Computed values

r2SCAN+rVV10 gives tetragonal Bi3Sn3W23 in P4mm, no. 99 an E_f of 0.06 eV per atom. DFT-r2SCAN predicts that tetragonal Al2ZnNb in I4/mmm, no. 139 has a mean atomic volume of 15.8 A^3/atom.